First-principles data

## Ca3Cu2O4Cl2 [I4/mmm], +1% biaxial strain in the (001) plane, other dimensions held
DFT (PBEsol) results
strain energy: 2.774 meV atom⁻¹
average of the two in-plane principal stresses (tension taken as positive): 3.080 GPa

## K2TaNbO6 [P4/mmm, no. 123], uniaxially strained by -1.2% along [001]
DFT (PBE) results
strain energy: 2.294 meV atom⁻¹
uniaxial tensile stress (negative in compression): -4.766 GPa

## Zn2SSe [P3m1, no. 156], (0001)-plane biaxial strain: +4.5%
DFT (PBEsol) results
strain energy: 33.33 meV atom⁻¹
average of the two in-plane principal stresses (tension taken as positive): 5.504 GPa

## BaVO2S [Pmm2], +2.25% uniaxial strain along [010]
MACE-MPA-0 (machine-learned potential) results
remark: doubtful: it relaxed to a cell whose proportions differ from the given one's by over 8%
strain energy: 3.491 meV atom⁻¹
uniaxial tensile stress (negative in compression): 2.600 GPa

## chalcopyrite CuAlS2, uniaxially strained by +2% along [100], zero transverse strain
SevenNet-l3i5 (machine-learned potential) results
strain energy: 2.390 meV atom⁻¹
uniaxial tensile stress (negative in compression): 2.030 GPa

## tetragonal GeO2, (001)-plane biaxial strain: -1%
DFT (PBEsol) results
strain energy: 2.549 meV atom⁻¹
average of the two in-plane principal stresses (tension taken as positive): -4.051 GPa

## Pb2ZrTiO6 [Pmm2, no. 25], (100)-plane biaxial strain: +1%
MACE-MPA-0 (machine-learned potential) results
remark: doubtful: it relaxed to a cell whose proportions differ from the given one's by over 8%
strain energy: 0.995 meV atom⁻¹
average of the two in-plane principal stresses (tension taken as positive): 1.057 GPa

## ScInN2 [R-3m, no. 166], uniaxially strained by +3% along [1-100]
DFT (PBEsol) results
strain energy: 10.14 meV atom⁻¹
uniaxial tensile stress (negative in compression): 8.826 GPa

## Ga6AlN7 [C2/m, no. 12], (100)-plane biaxial strain: +1%
GFN1-xTB (tight binding) results
remark: doubtful: it relaxed to a cell whose proportions differ from the given one's by over 8%
strain energy: 1.348 meV atom⁻¹
average of the two in-plane principal stresses (tension taken as positive): 1.862 GPa

## β-quartz SiO2, uniaxially strained by +0.75% along [1-100]
non-SCC DFTB (tight binding) results
strain energy: 0.284 meV atom⁻¹
uniaxial tensile stress (negative in compression): 0.938 GPa

## cristobalite-type BAsO4 [I-4], +3% uniaxial strain along [110], other dimensions held
DFT (PBE) results
strain energy: 2.393 meV atom⁻¹
uniaxial tensile stress (negative in compression): 2.595 GPa

## Ga4SeS3 [P3m1, no. 156], uniaxially strained by +2.4% along [1-100]
PET-OMat-S+D3(BJ) (machine-learned potential) results
strain energy: 3.858 meV atom⁻¹
uniaxial tensile stress (negative in compression): 2.251 GPa

## W4Se7Te [Pm], +0.8% biaxial strain in the (001) plane
r²SCAN+D3(BJ) results
strain energy: 1.818 meV atom⁻¹
average of the two in-plane principal stresses (tension taken as positive): 1.767 GPa

## Si11C [Cm, no. 8], shear strain of +3% between the [010] and [001] directions
PET-OMat-S (machine-learned potential) results
strain energy: 2.846 meV atom⁻¹
shear stress: 1.642 GPa

## InGaPAs [Pmm2, no. 25], +1.5% biaxial strain in (001), no Poisson relaxation
MACE-MPA-0+D3(BJ) (machine-learned potential) results
strain energy: 4.994 meV atom⁻¹
average of the two in-plane principal stresses (tension taken as positive): 2.101 GPa

## GeSiO4 [Cmmm, no. 65], +1.6% biaxial strain in (001), no Poisson relaxation
SevenNet-l3i5 (machine-learned potential) results
strain energy: 6.680 meV atom⁻¹
average of the two in-plane principal stresses (tension taken as positive): 7.252 GPa

## MgZnSnO4 [Imma, no. 74], (001)-plane biaxial strain: +3%
rigid-ion Morse (force field) results
strain energy: 11.54 meV atom⁻¹
average of the two in-plane principal stresses (tension taken as positive): 5.226 GPa

## In2Ga2SeTe3 [Fmm2], +3.6% shear strain between [010] and [100]
SevenNet-l3i5 (machine-learned potential) results
strain energy: 0.186 meV atom⁻¹
shear stress: 0.112 GPa

## wurtzite GaN [P63mc], +2% uniaxial strain along [1-100], other dimensions held
WC results
strain energy: 3.940 meV atom⁻¹

## cubic InAs [F-43m, no. 216], (001)-plane biaxial strain: -4.5%
PBEsol+D3 results
strain energy: 28.46 meV atom⁻¹
average of the two in-plane principal stresses (tension taken as positive): -3.822 GPa

## TaWSe4, sheet, +1.5% biaxial strain in its plane
PET-OMAD-S (machine-learned potential) results
strain energy: 5.534 meV atom⁻¹
mean in-plane 2D stress (positive = tensile): 1.791 N/m

## TiSiC2 [P63mc, no. 186], (11-20)-plane biaxial strain: +1.6%
PET-MAD-S 1.6+D3(BJ) (machine-learned potential) results
strain energy: 7.242 meV atom⁻¹
average of the two in-plane principal stresses (tension taken as positive): 6.203 GPa

## K3Ta2NbO9 [P4/mmm], +6.75% shear strain between [100] and [001]
DFT (PBE) results
strain energy: 18.71 meV atom⁻¹
shear stress: 6.904 GPa

## rock salt SnP [Fm-3m, no. 225], uniaxially strained by -4.5% along [001]
MACE-MPA-0 (machine-learned potential) results
strain energy: 28.65 meV atom⁻¹
uniaxial tensile stress (negative in compression): -10.34 GPa

## CdZn6Se3Te4 [R3m, no. 160], (0001)-plane biaxial strain: +1%
PET-MAD-S 1.6 (machine-learned potential) results
strain energy: 1.653 meV atom⁻¹
average of the two in-plane principal stresses (tension taken as positive): 0.973 GPa

## ScMn6Sn3Si3 [P-6m2, no. 187], (0001)-plane biaxial strain: -1.2%
PET-OMat-S (machine-learned potential) results
strain energy: 3.642 meV atom⁻¹
average of the two in-plane principal stresses (tension taken as positive): -3.415 GPa

## Cu12Sn3Sb [Pmm2, no. 25], (001)-plane biaxial strain: +0.75%
DFT (PBE) results
remark: doubtful
strain energy: 0.870 meV atom⁻¹

## In3P2As [P3m1, no. 156], (0001)-plane biaxial strain: -1.5%
GFN1-xTB (tight binding) results
strain energy: 4.093 meV atom⁻¹
average of the two in-plane principal stresses (tension taken as positive): -1.637 GPa

## ScCu2InO4 [C2/m], +1% biaxial strain in the (010) plane
PBEsol+U results
strain energy: 2.333 meV atom⁻¹
average of the two in-plane principal stresses (tension taken as positive): 2.798 GPa

## Ga2NP [P3m1, no. 156], (0001)-plane biaxial strain: +1.5%
PET-OMAD-S (machine-learned potential) results
strain energy: 4.176 meV atom⁻¹
average of the two in-plane principal stresses (tension taken as positive): 2.904 GPa

## 2H-Ag, (0001)-plane biaxial strain: -2.4%
DFT (r2SCAN) results
remark: doubtful
strain energy: 12.62 meV atom⁻¹

## GeSb2Te4 [R-3m, no. 166], uniaxially strained by -2.25% along [1-100]
MACE-MPA-0 (machine-learned potential) results
strain energy: 1.350 meV atom⁻¹
uniaxial tensile stress (negative in compression): -0.611 GPa